First-principles data

Within HISS, the N-for-O substitution in amorphous In-Zn oxide with 1 In to every 3 Zn (remark: a learned potential made the glass; not checked against measurements, and a related check on crystals missed; the sites that gave a value needn't be typical) is found to have a std. dev. of ΔEr among sites (O vacancy filling, reactant ½N2, charge state 0 to -1, Fermi level at the CB minimum) of 0.57 eV and a std. dev. of ΔEr among sites (O vacancy filling, reactant ½N2, charge state +2 to -1, Fermi level at the CB minimum) of 0.80 eV. Within HISS, the N-for-O substitution in amorphous In-Zn oxide with 1 In to every 1 Zn (remark: a learned potential made the glass; not checked against measurements, and a related check on crystals missed) is found to have a std. dev. of ΔEr among sites (O vacancy filling, reactant ½N2, charge state 0 to -1, Fermi level at the CB minimum) of 0.41 eV and a std. dev. of ΔEr among sites (O vacancy filling, reactant ½N2, charge state +2 to -1, Fermi level at the CB minimum) of 0.64 eV.